DFT results

Nb-doped 2H-WSe2 (P63/mmc, 12.5% of W sites substituted, 2.0×10²¹ cm⁻³), layered crystal in bulk form, neutral dopant superlattice, r2SCAN+rVV10 cell parameters of the undoped host, SOC excluded by TASK on r2SCAN+rVV10 geometries (remark: not checked against measurements) -> Nb share of the CB edge 2.3 %, minority-spin CBM minus majority-spin CBM 0.008 eV